Calculations on Ti3Ni4 (space group I4/mmm) with r²SCAN yield a lattice constant a of 3.077 Å, a lattice constant c of 19.14 Å, a density of 6.936 g/cm³ and a mean distance to the nearest neighbour of 2.495 Å.